Relaxed structures from a DFT study of N on O's site near the interface of Al2O3 on GaN(0001)

They can include metastable forms and reference structures, such as a clean host or a free molecule. Learned potentials proposed many of the starting structures, and made any amorphous part.

A periodic cell (Al52Ga75H4N76O78, charge +2, net moment 1 μB), relaxed in r2SCAN:
285
Lattice="11.4785 0 0 -0.4415 11.47 0 -0.3313 -0.3754 23.6772" pbc="T T T"
N 5.561 3.22 -0.002
N 0.774 10.075 0.046
N 8.711 2.437 0.133
N 2.497 4.007 0.076
N 10.924 4.781 0.098
N 7.826 5.474 0.056
N 6.511 0.153 0.235
N 0.311 1.679 0.189
N 4.718 6.257 0.173
N 6.932 8.534 0.154
N 3.868 9.342 0.173
N 1.652 7.054 0.254
N 10.014 7.813 0.31
N 9.128 10.874 0.286
Ga 5.128 1.462 0.675
Ga 2.132 2.193 0.688
Ga 7.325 3.715 0.686
Ga 2.517 10.61 0.743
Ga 10.451 3.006 0.754
Ga 4.278 4.459 0.75
Ga 1.187 5.235 0.787
Ga 9.55 5.984 0.799
Ga 6.524 6.734 0.775
Ga 3.447 7.559 0.818
Ga 0.312 8.347 0.834
Ga 5.633 9.809 0.812
Ga 10.941 11.327 0.791
Ga 8.273 0.71 0.853
Ga 8.655 9.071 0.884
N 5.166 1.424 2.668
N 2.093 2.191 2.668
N 10.485 2.963 2.715
N 7.376 3.714 2.687
N 4.288 4.477 2.717
N 1.206 5.252 2.739
N 6.511 6.771 2.737
N 2.523 10.604 2.71
N 10.935 11.362 2.739
N 8.268 0.674 2.783
N 9.591 5.999 2.757
N 3.417 7.548 2.759
N 0.333 8.316 2.774
N 8.701 9.076 2.811
N 5.627 9.836 2.756
Ga 3.413 0.92 3.334
Ga 0.335 1.685 3.35
Ga 5.622 3.196 3.332
Ga 6.491 0.163 3.365
Ga 8.715 2.467 3.365
Ga 2.529 3.963 3.354
Ga 10.925 4.734 3.384
Ga 7.824 5.483 3.367
Ga 4.746 6.257 3.361
Ga 1.654 7.028 3.392
Ga 10.038 7.786 3.389
Ga 6.937 8.551 3.406
Ga 3.853 9.34 3.373
Ga 0.777 10.098 3.397
Ga 9.164 10.867 3.397
N 6.507 0.158 5.315
N 3.41 0.919 5.294
N 0.33 1.682 5.311
N 8.731 2.454 5.323
N 5.631 3.205 5.294
N 2.529 3.972 5.316
N 10.93 4.736 5.34
N 7.835 5.504 5.323
N 4.75 6.276 5.318
N 1.653 7.03 5.343
N 10.044 7.793 5.344
N 3.857 9.34 5.325
N 0.77 10.094 5.342
N 9.171 10.862 5.347
N 6.952 8.568 5.351
Ga 5.173 1.426 5.938
Ga 7.396 3.72 5.947
Ga 4.304 4.486 5.924
Ga 11.375 -0.093 5.987
Ga 8.275 0.668 5.957
Ga 2.088 2.186 5.957
Ga 10.495 2.954 5.98
Ga 1.21 5.249 5.983
Ga 9.6 6.01 5.972
Ga 6.517 6.782 5.967
Ga 3.421 7.554 5.954
Ga 0.327 8.312 5.978
Ga 8.725 9.078 5.981
Ga 5.623 9.851 5.966
Ga 2.531 10.614 5.967
N -0.085 -0.103 7.942
N 8.289 0.655 7.906
N 5.176 1.417 7.882
N 2.089 2.182 7.914
N 10.512 2.949 7.944
N 7.414 3.716 7.895
N 4.319 4.493 7.872
N 9.608 6.006 7.927
N 6.536 6.797 7.924
N 3.429 7.561 7.907
N 0.335 8.306 7.929
N 8.743 9.077 7.937
N 5.633 9.855 7.915
N 2.529 10.611 7.914
N 1.216 5.252 7.954
Ga 8.735 2.429 8.545
Ga 5.641 3.196 8.482
Ga 2.567 3.957 8.509
Ga 4.759 6.281 8.501
Ga 3.864 9.356 8.545
Ga 6.519 0.174 8.554
Ga 3.419 0.915 8.559
Ga 0.343 1.665 8.613
Ga 10.914 4.739 8.594
Ga 7.846 5.496 8.553
Ga 1.671 7.054 8.554
Ga 10.057 7.782 8.577
Ga 6.968 8.599 8.553
Ga 0.784 10.076 8.595
Ga 9.185 10.869 8.575
N 5.645 3.192 10.406
N 6.512 0.206 10.495
N 3.403 0.92 10.51
N 8.737 2.427 10.482
N 2.607 3.949 10.462
N 7.827 5.493 10.519
N 4.773 6.297 10.452
N 1.696 7.053 10.533
N 10.06 7.763 10.527
N 6.974 8.64 10.527
N 3.857 9.383 10.485
N 9.213 10.88 10.518
N 0.342 1.652 10.61
N 10.916 4.749 10.589
N 0.794 10.027 10.558
Ga 4.381 4.484 11
Ga 1.283 5.235 10.982
Ga 6.543 6.833 11.028
Ga 5.169 1.459 11.123
Ga 10.454 2.927 11.145
Ga 7.386 3.679 11.064
Ga 3.472 7.607 11.082
Ga 8.779 9.114 11.104
Ga 5.611 9.922 11.132
Ga -0.071 -0.169 11.245
Ga 8.283 0.651 11.216
Ga 2.125 2.198 11.166
Ga 0.327 8.251 11.211
Ga 2.528 10.617 11.195
Ga 9.551 6.026 11.262
H 8.314 0.538 12.749
O 4.955 4.603 12.817
O 1.468 5.13 12.821
O 7.312 3.284 12.876
O 6.463 7.114 12.946
O 3.868 7.559 12.898
O 5.278 10.107 12.947
O 4.907 1.666 12.968
O 1.859 2.477 13.022
O 8.998 8.994 12.952
O 2.529 10.918 13.043
O 10.38 3.061 13.076
O 9.081 6.22 13.077
O -0.257 10.828 13.057
O 0.189 7.913 13.156
Al 4.932 6.22 13.427
Al 0.561 3.666 13.627
Al 8.073 7.671 13.71
Al 5.643 3.152 13.788
Al 4.57 -0.17 13.905
Al 0.904 6.441 13.851
Al 8.702 3.111 13.967
Al 5.091 8.666 14.037
Al 10.569 9.388 13.976
Al 1.166 11.222 14.271
O -0.256 5.11 14.445
Al 2.797 2.466 14.559
O 8.727 1.543 14.821
Al 9.681 5.851 14.834
O 6.853 8.658 14.933
O 4.171 3.499 14.968
O 5.625 0.585 15.117
O 3.119 0.791 15.129
O 8.673 4.471 15.107
N 4.672 6.833 15.115
O 9.26 7.577 15.134
O 4.096 9.697 15.069
O 9.472 10.378 15.145
O 0.5 0.902 15.184
O 0.698 9.712 15.176
O 6.689 3.074 15.309
O 1.336 3.333 15.311
Al 10.205 0.647 15.356
O 1.634 6.223 15.442
O 5.933 6.207 15.644
Al 7.098 1.317 15.699
Al 7.976 9.785 15.864
Al 0.461 4.955 16.218
Al 3.141 6.622 16.223
Al 7.424 4.401 16.47
O 7.783 -0.228 16.558
Al 4.578 0.905 16.572
O 10.547 6.019 16.587
Al 6.777 7.478 16.607
Al 0.674 2.059 16.706
Al 4.414 3.942 16.704
O 10.392 1.581 16.842
O 2.586 8.217 16.835
Al 0.994 9.156 16.818
Al 4.031 9.29 16.752
Al 9.534 7.459 17.042
O 7.917 6.142 17.156
O 8.075 8.633 17.181
O 6.185 1.502 17.323
O 3.799 2.387 17.28
O 3.277 5.235 17.331
O 10.823 8.752 17.348
O 5.296 8.159 17.437
O 0.305 3.708 17.493
O 5.919 4.362 17.526
O 3.976 10.854 17.559
O 8.633 3.835 17.729
Al 7.168 0.375 18.131
O 1.586 1.402 18.114
Al 9.537 2.437 18.09
O 1.534 9.863 18.422
Al 8.864 5.391 18.689
O 8.526 1.172 18.823
O 9.626 7.121 18.902
Al 3.27 2.321 18.976
Al 10.302 9.358 18.967
Al 1.554 -0.015 19.19
Al 5.012 7.694 19.154
O -0.615 11.06 19.157
Al 5.822 4.586 19.305
Al 2.871 5.355 19.324
O 1.555 6.634 19.282
O 5.937 10.763 19.274
Al 0.306 3.558 19.359
O 2.152 3.701 19.382
O 4.59 6.01 19.424
Al 4.109 10.684 19.443
O 10.636 2.204 19.467
O 10.578 4.924 19.495
O 3.686 8.838 19.454
O 8.747 10.118 19.459
Al 1.859 8.44 19.599
Al 9.917 0.507 19.722
O 3.372 0.609 19.663
O 4.763 3.207 19.741
O 7.468 5.099 19.802
Al -0.307 6.638 19.771
O 6.505 8.06 19.932
Al 7.155 9.644 19.86
O 0.028 8.498 20.011
O 1.526 -0.309 21.122
O 0.514 3.646 21.297
O 2.96 5.206 21.297
O 9.355 0.632 21.442
O 6.693 2.035 21.392
O 1.97 8.606 21.434
O 3.944 10.614 21.359
O 10.756 6.336 21.543
O 3.351 2.283 21.61
Al 5.193 2.893 21.588
O 8.922 3.815 21.619
O 5.733 4.744 21.558
O 7.234 9.729 21.639
Al 3.11 0.457 21.684
Al 7.557 5.087 21.681
O 7.995 6.889 21.743
O 4.799 7.635 21.714
Al 2.202 3.669 21.844
O 10.028 9.24 21.798
Al 0.427 9.565 21.767
Al 8.318 2.107 21.921
Al 10.564 4.52 21.856
Al 6.613 8.048 21.893
Al 4.422 5.891 21.984
Al 3.601 8.977 21.987
Al 8.757 10.458 22.135
Al 9.599 7.512 22.16
H -0.046 1.282 22.844
H 6.215 -0.242 22.89
H 1.318 6.704 22.91
N 3.058 0.493 23.662

A periodic cell (Al52Ga75H4N76O78, charge +1), relaxed in HSE06:
285
Lattice="11.4785 0 0 -0.4415 11.47 0 -0.3313 -0.3754 23.6772" pbc="T T T"
N 5.562 3.224 0
N 8.715 2.436 0.14
N 2.498 4.008 0.081
N 10.928 4.78 0.111
N 7.827 5.476 0.057
N 0.776 10.078 0.054
N 6.513 0.154 0.242
N 0.314 1.68 0.2
N 4.717 6.261 0.177
N 6.932 8.537 0.155
N 3.868 9.344 0.175
N 1.652 7.056 0.263
N 10.017 7.815 0.308
N 9.133 10.874 0.287
Ga 5.133 1.464 0.684
Ga 2.135 2.194 0.7
Ga 7.329 3.716 0.692
Ga 10.454 3.005 0.768
Ga 4.282 4.461 0.757
Ga 1.192 5.236 0.8
Ga 9.552 5.985 0.805
Ga 6.526 6.735 0.779
Ga 3.447 7.561 0.828
Ga 0.314 8.347 0.843
Ga 5.634 9.811 0.82
Ga 2.521 10.614 0.752
Ga 10.943 11.329 0.804
Ga 8.276 0.709 0.861
Ga 8.657 9.071 0.888
N 5.167 1.428 2.672
N 2.095 2.194 2.675
N 10.484 2.965 2.723
N 7.377 3.717 2.69
N 4.289 4.481 2.721
N 1.206 5.255 2.748
N 6.51 6.774 2.739
N 2.524 10.609 2.715
N 10.934 11.365 2.746
N 8.27 0.676 2.788
N 9.59 6.002 2.759
N 3.417 7.552 2.765
N 0.332 8.32 2.779
N 8.7 9.078 2.812
N 5.626 9.838 2.761
Ga 3.413 0.925 3.338
Ga 5.62 3.202 3.333
Ga 6.49 0.167 3.366
Ga 0.335 1.69 3.353
Ga 8.711 2.471 3.367
Ga 2.529 3.969 3.357
Ga 10.923 4.739 3.386
Ga 7.821 5.488 3.367
Ga 4.745 6.262 3.363
Ga 1.653 7.033 3.395
Ga 10.035 7.79 3.391
Ga 6.935 8.555 3.406
Ga 3.852 9.345 3.376
Ga 0.777 10.103 3.4
Ga 9.162 10.869 3.4
N 6.508 0.16 5.319
N 3.412 0.922 5.3
N 0.332 1.683 5.316
N 8.731 2.456 5.327
N 5.631 3.208 5.298
N 2.53 3.974 5.322
N 10.931 4.739 5.344
N 7.835 5.506 5.326
N 4.75 6.278 5.323
N 1.654 7.033 5.348
N 10.045 7.795 5.348
N 3.858 9.342 5.33
N 0.772 10.096 5.346
N 6.952 8.569 5.354
N 9.172 10.864 5.351
Ga 5.177 1.427 5.935
Ga 7.397 3.721 5.942
Ga 4.308 4.486 5.921
Ga 11.377 -0.094 5.982
Ga 8.277 0.668 5.952
Ga 2.091 2.187 5.954
Ga 10.496 2.954 5.974
Ga 1.213 5.25 5.978
Ga 9.601 6.01 5.966
Ga 6.519 6.783 5.963
Ga 3.424 7.555 5.951
Ga 0.33 8.312 5.974
Ga 8.726 9.078 5.976
Ga 5.626 9.851 5.961
Ga 2.534 10.615 5.964
N -0.085 -0.101 7.944
N 8.288 0.657 7.908
N 5.176 1.42 7.885
N 2.09 2.185 7.916
N 10.511 2.951 7.943
N 7.413 3.72 7.896
N 4.319 4.495 7.876
N 9.608 6.008 7.927
N 6.536 6.799 7.927
N 3.43 7.564 7.911
N 0.335 8.308 7.932
N 8.742 9.079 7.939
N 5.634 9.857 7.917
N 2.529 10.613 7.917
N 1.216 5.254 7.957
Ga 6.517 0.176 8.547
Ga 8.732 2.434 8.534
Ga 5.639 3.199 8.476
Ga 2.566 3.961 8.504
Ga 7.846 5.498 8.544
Ga 4.759 6.284 8.494
Ga 1.671 7.057 8.547
Ga 6.966 8.602 8.546
Ga 3.864 9.36 8.538
Ga 3.418 0.919 8.553
Ga 0.341 1.669 8.602
Ga 10.913 4.742 8.582
Ga 10.055 7.785 8.568
Ga 0.783 10.079 8.587
Ga 9.184 10.872 8.566
N 5.644 3.194 10.406
N 6.509 0.206 10.494
N 3.401 0.925 10.51
N 8.736 2.432 10.475
N 2.606 3.954 10.462
N 7.828 5.493 10.516
N 4.775 6.297 10.453
N 1.699 7.055 10.535
N 10.06 7.764 10.525
N 6.973 8.641 10.529
N 3.855 9.386 10.484
N 9.213 10.879 10.516
N 0.34 1.654 10.607
N 10.915 4.75 10.583
N 0.794 10.029 10.557
Ga 4.381 4.486 10.996
Ga 1.279 5.237 10.973
Ga 6.546 6.833 11.019
Ga 5.168 1.46 11.117
Ga 10.453 2.931 11.134
Ga 7.386 3.68 11.057
Ga 3.477 7.609 11.074
Ga 8.779 9.113 11.097
Ga 5.609 9.923 11.129
Ga -0.07 -0.169 11.232
Ga 8.284 0.655 11.197
Ga 2.121 2.203 11.157
Ga 0.329 8.251 11.2
Ga 2.528 10.622 11.188
Ga 9.552 6.026 11.25
H 8.32 0.558 12.738
O 4.945 4.603 12.822
O 1.44 5.13 12.816
O 7.308 3.286 12.874
O 6.481 7.094 12.942
O 3.891 7.567 12.89
O 5.27 10.106 12.949
O 4.908 1.666 12.966
O 1.859 2.482 13.019
O 9.004 8.987 12.951
O 2.527 10.92 13.043
O 10.375 3.061 13.072
O 9.095 6.218 13.075
O -0.253 10.83 13.052
O 0.189 7.912 13.159
Al 4.942 6.224 13.418
Al 0.556 3.661 13.623
Al 8.079 7.662 13.702
Al 5.639 3.149 13.785
Al 4.565 -0.17 13.903
Al 0.882 6.433 13.851
Al 8.696 3.106 13.962
Al 5.083 8.666 14.038
Al 10.574 9.394 13.963
Al 1.163 11.222 14.269
O -0.265 5.098 14.451
Al 2.794 2.463 14.555
O 8.727 1.539 14.819
Al 9.672 5.844 14.836
O 6.849 8.65 14.925
O 4.171 3.487 14.976
O 5.616 0.585 15.116
O 3.112 0.792 15.129
O 8.665 4.464 15.104
N 4.679 6.827 15.113
O 9.239 7.562 15.139
O 4.095 9.695 15.075
O 9.472 10.373 15.136
O 0.494 0.899 15.182
O 0.692 9.715 15.178
O 6.689 3.067 15.307
O 1.333 3.327 15.308
Al 10.202 0.642 15.354
O 1.629 6.214 15.435
Al 7.096 1.308 15.692
O 5.904 6.215 15.655
Al 7.979 9.768 15.85
Al 0.455 4.948 16.21
Al 3.139 6.617 16.212
O 7.783 -0.242 16.539
Al 7.426 4.391 16.475
Al 4.581 0.902 16.574
O 10.545 6.019 16.575
Al 6.773 7.472 16.602
Al 0.673 2.052 16.705
Al 4.416 3.936 16.71
O 10.393 1.574 16.837
O 2.578 8.213 16.823
Al 0.987 9.152 16.817
Al 4.027 9.283 16.755
Al 9.527 7.45 17.042
O 7.91 6.132 17.152
O 8.069 8.624 17.173
O 6.195 1.485 17.315
O 3.809 2.379 17.293
O 3.283 5.234 17.32
O 10.816 8.75 17.347
O 5.292 8.157 17.439
O 0.299 3.7 17.484
O 5.923 4.351 17.532
O 3.977 10.849 17.559
O 8.636 3.83 17.728
Al 7.179 0.356 18.116
O 1.581 1.396 18.112
Al 9.545 2.434 18.084
O 1.524 9.858 18.419
Al 8.864 5.385 18.689
O 8.535 1.16 18.803
O 9.622 7.109 18.892
Al 3.28 2.325 18.991
Al 10.309 9.358 18.97
Al 1.557 -0.016 19.193
Al 5.007 7.697 19.159
O -0.613 11.058 19.171
Al 5.824 4.588 19.315
Al 2.876 5.353 19.334
O 1.56 6.632 19.289
O 5.941 10.759 19.268
Al 0.307 3.56 19.357
O 2.152 3.703 19.37
O 4.591 6.011 19.416
O 3.678 8.838 19.443
O 8.748 10.113 19.447
Al 4.108 10.681 19.442
O 10.636 2.203 19.464
O 10.585 4.925 19.471
Al 1.852 8.438 19.603
Al 9.915 0.506 19.722
O 3.371 0.607 19.658
O 4.764 3.213 19.751
O 7.473 5.093 19.806
Al -0.311 6.631 19.768
O 6.497 8.069 19.938
Al 7.159 9.645 19.866
O 0.024 8.483 20.003
O 1.532 -0.309 21.123
O 0.519 3.661 21.291
O 2.971 5.198 21.295
O 9.348 0.63 21.437
O 6.703 2.061 21.393
O 1.967 8.613 21.432
O 3.94 10.611 21.352
O 10.743 6.327 21.535
O 3.347 2.282 21.602
Al 5.199 2.904 21.608
O 8.932 3.818 21.626
O 5.736 4.755 21.555
O 7.246 9.727 21.638
Al 3.11 0.456 21.695
Al 7.562 5.088 21.694
O 7.995 6.894 21.741
O 4.794 7.638 21.71
O 10.037 9.242 21.795
Al 0.433 9.576 21.787
Al 8.321 2.114 21.936
Al 2.205 3.67 21.858
Al 10.569 4.519 21.883
Al 6.613 8.05 21.904
Al 4.423 5.892 21.996
Al 3.597 8.979 21.996
Al 8.765 10.458 22.143
Al 9.6 7.512 22.163
H 6.22 -0.244 22.901
H -0.045 1.283 22.859
H 1.318 6.706 22.921
N 3.061 0.497 23.665

A periodic cell (Al52Ga75H4N76O78, charge +1), relaxed in HSE06:
285
Lattice="11.4785 0 0 -0.4415 11.47 0 -0.3313 -0.3754 23.6772" pbc="T T T"
N 5.583 3.247 0.001
N 8.728 2.46 0.13
N 2.514 4.022 0.073
N 10.935 4.8 0.113
N 7.841 5.503 0.058
N 6.94 8.56 0.148
N 0.784 10.103 0.061
N 6.523 0.174 0.24
N 0.324 1.698 0.203
N 4.722 6.282 0.179
N 3.875 9.366 0.172
N 1.659 7.074 0.262
N 10.025 7.843 0.309
N 9.141 10.898 0.297
Ga 5.146 1.49 0.684
Ga 2.146 2.213 0.703
Ga 7.341 3.741 0.696
Ga 10.466 3.023 0.772
Ga 4.295 4.477 0.756
Ga 1.206 5.249 0.798
Ga 9.563 6.008 0.809
Ga 6.532 6.756 0.779
Ga 3.454 7.58 0.831
Ga 0.323 8.365 0.848
Ga 5.641 9.829 0.821
Ga 2.534 10.637 0.757
Ga 10.952 11.351 0.817
Ga 8.282 0.734 0.864
Ga 8.661 9.091 0.894
N 5.172 1.438 2.673
N 2.101 2.204 2.676
N 10.491 2.975 2.724
N 7.385 3.728 2.691
N 4.294 4.49 2.72
N 1.213 5.262 2.745
N 6.515 6.784 2.738
N 2.53 10.618 2.717
N 8.275 0.688 2.788
N 9.598 6.013 2.76
N 3.421 7.561 2.766
N 0.337 8.328 2.781
N 8.705 9.086 2.815
N 5.631 9.847 2.76
N 10.941 11.374 2.753
Ga 3.417 0.934 3.342
Ga 5.626 3.213 3.335
Ga 6.493 0.175 3.366
Ga 0.341 1.7 3.36
Ga 8.719 2.482 3.372
Ga 2.535 3.978 3.362
Ga 10.93 4.749 3.391
Ga 7.828 5.498 3.369
Ga 4.749 6.27 3.365
Ga 1.657 7.039 3.4
Ga 10.042 7.799 3.398
Ga 6.939 8.562 3.41
Ga 3.856 9.352 3.379
Ga 0.784 10.108 3.407
Ga 9.166 10.877 3.402
N 6.508 0.157 5.317
N 3.409 0.919 5.302
N 0.335 1.682 5.319
N 8.735 2.457 5.328
N 5.631 3.209 5.298
N 2.529 3.974 5.326
N 10.934 4.738 5.348
N 7.838 5.505 5.325
N 4.75 6.275 5.324
N 3.857 9.338 5.331
N 9.175 10.858 5.349
N 1.654 7.029 5.352
N 10.049 7.791 5.353
N 6.954 8.565 5.356
N 0.774 10.089 5.351
Ga 8.282 0.664 5.945
Ga 5.176 1.425 5.931
Ga 7.398 3.721 5.942
Ga 4.304 4.484 5.93
Ga 2.093 2.188 5.963
Ga 10.501 2.954 5.981
Ga 1.214 5.248 5.993
Ga 9.602 6.005 5.977
Ga 6.519 6.777 5.966
Ga 3.423 7.55 5.958
Ga 0.332 8.305 5.99
Ga 8.729 9.072 5.98
Ga 5.625 9.845 5.962
Ga 2.535 10.61 5.971
Ga 10.939 11.371 5.981
N -0.084 -0.118 7.937
N 8.293 0.643 7.894
N 5.169 1.408 7.876
N 2.088 2.179 7.925
N 7.407 3.71 7.893
N 4.307 4.484 7.885
N 9.603 5.989 7.937
N 6.53 6.779 7.925
N 3.423 7.547 7.915
N 0.335 8.287 7.949
N 8.742 9.059 7.94
N 5.627 9.837 7.915
N 2.525 10.596 7.923
N 10.516 2.941 7.95
N 1.213 5.244 7.973
Ga 6.518 0.163 8.517
Ga 8.73 2.422 8.52
Ga 5.633 3.187 8.47
Ga 2.557 3.953 8.535
Ga 4.753 6.273 8.506
Ga 6.963 8.579 8.541
Ga 3.855 9.336 8.546
Ga 3.411 0.905 8.552
Ga 0.342 1.644 8.606
Ga 10.913 4.732 8.605
Ga 7.838 5.484 8.558
Ga 1.674 7.039 8.581
Ga 10.053 7.761 8.584
Ga 0.777 10.062 8.598
Ga 9.186 10.855 8.559
N 5.633 3.167 10.395
N 6.513 0.188 10.454
N 3.386 0.901 10.506
N 8.735 2.414 10.453
N 2.592 3.944 10.506
N 7.809 5.469 10.533
N 4.764 6.28 10.458
N 10.051 7.723 10.544
N 6.964 8.609 10.514
N 3.845 9.349 10.497
N 9.212 10.851 10.502
N 0.339 1.607 10.603
N 10.909 4.731 10.615
N 1.706 7.03 10.573
N 0.783 10 10.564
Ga 4.387 4.469 11.006
Ga 5.165 1.423 11.08
Ga 10.461 2.89 11.101
Ga 7.374 3.646 11.055
Ga 1.271 5.226 11.052
Ga 6.522 6.809 11.056
Ga 3.486 7.575 11.134
Ga 8.766 9.088 11.08
Ga 5.613 9.909 11.074
Ga 8.284 0.634 11.16
Ga 2.106 2.179 11.174
Ga 0.323 8.225 11.222
Ga 2.517 10.595 11.184
Ga 9.521 5.993 11.286
Ga -0.526 11.254 11.27
H 8.336 0.545 12.698
O 5.018 4.572 12.799
O 4.914 1.568 12.922
O 7.308 3.179 12.853
O 1.341 5.141 12.915
O 8.978 8.962 12.918
O 5.286 10.125 12.889
O 1.79 2.47 13.028
O 10.381 2.946 13.028
O 6.454 7.112 12.954
O 3.947 7.525 12.965
O 2.506 10.88 13.042
O 8.967 6.135 13.14
O 0.17 7.885 13.141
O -0.297 10.732 13.087
Al 4.905 6.134 13.564
Al 5.59 3.062 13.74
Al 0.477 3.649 13.652
Al 8.102 7.647 13.695
Al 4.558 -0.198 13.867
Al 8.733 2.895 13.865
Al 5.153 8.665 13.905
Al 0.667 6.407 13.952
Al 10.517 9.227 14.032
Al 1.125 11.142 14.261
O 11.039 5.065 14.5
Al 2.688 2.391 14.57
O 8.667 1.354 14.766
O 6.951 8.692 14.846
O 4.099 3.347 14.882
Al 9.381 5.724 14.938
O 9.603 7.677 15.044
O 4.161 9.622 15.018
O 5.576 0.542 15.109
O 3.068 0.74 15.146
O 8.857 4.051 15.146
O 0.478 0.856 15.173
O 5.23 7.087 15.177
O 0.717 9.664 15.206
O 9.49 10.32 15.208
Al 10.194 0.581 15.33
O 6.616 3.004 15.264
O 1.237 3.301 15.339
N 4.256 5.935 15.29
O 1.277 6.267 15.64
Al 7.065 1.228 15.664
O 7.619 6.049 15.863
Al 8.009 9.728 15.9
Al 0.192 4.887 16.246
Al 7.432 4.267 16.308
Al 2.843 6.508 16.349
Al 6.645 7.485 16.296
Al 4.541 0.959 16.539
Al 4.355 4.147 16.521
O 7.284 11.136 16.586
Al 0.625 2.024 16.683
O 10.219 5.86 16.693
Al 4.065 9.281 16.708
O 10.34 1.559 16.795
O 2.606 8.208 16.831
Al 1.035 9.175 16.837
Al 9.65 7.522 16.98
O 8.057 8.391 17.078
O 3.841 2.497 17.237
O 6.194 1.497 17.286
O 5.915 4.554 17.375
O 5.335 8.159 17.41
O 10.864 8.769 17.402
O 0.154 3.649 17.528
O 3.075 5.173 17.482
O 3.973 10.854 17.518
O 8.582 3.923 17.745
Al 9.553 2.497 18.027
Al 7.16 0.377 18.118
O 1.566 1.403 18.065
O 1.531 9.884 18.445
O 8.52 1.217 18.757
Al 9.025 5.289 18.843
Al 3.349 2.386 18.934
O 9.609 7.03 18.853
Al 10.351 9.438 18.998
Al 5.028 7.717 19.124
Al 1.581 0.033 19.194
Al 5.835 4.646 19.187
O -0.605 11.117 19.214
Al 2.866 5.34 19.348
O 1.552 6.654 19.323
O 8.732 10.124 19.34
O 5.933 10.788 19.28
Al 0.328 3.502 19.404
O 2.145 3.656 19.445
O 4.599 6.036 19.388
O 3.689 8.848 19.428
Al 4.099 10.699 19.407
O 10.589 2.225 19.46
O 3.39 0.659 19.614
O 10.656 4.909 19.566
Al 1.866 8.457 19.619
Al 9.882 0.551 19.693
O 4.812 3.275 19.701
O 7.476 5.151 19.757
Al -0.288 6.664 19.795
O 6.495 8.1 19.941
Al 7.16 9.673 19.861
O 0.013 8.497 20.002
O 1.562 -0.266 21.123
O 0.518 3.619 21.335
O 2.983 5.21 21.29
O 3.938 10.634 21.328
O 9.329 0.647 21.412
O 6.717 2.093 21.372
O 1.967 8.651 21.435
O 10.749 6.359 21.549
O 3.413 2.308 21.6
Al 5.228 2.953 21.588
O 8.932 3.862 21.601
O 5.751 4.791 21.576
O 7.277 9.748 21.626
Al 3.144 0.491 21.697
Al 7.555 5.125 21.701
O 8.006 6.922 21.73
O 4.797 7.661 21.714
Al 2.227 3.667 21.843
O 10.047 9.288 21.78
Al 0.45 9.629 21.809
Al 8.326 2.145 21.929
Al 10.585 4.537 21.892
Al 6.617 8.076 21.895
Al 4.432 5.916 21.999
Al 3.606 9.007 21.993
Al 9.607 7.55 22.169
Al 8.773 10.494 22.159
H 6.23 -0.222 22.898
H -0.03 1.306 22.862
H 1.324 6.724 22.921
N 3.075 0.519 23.663
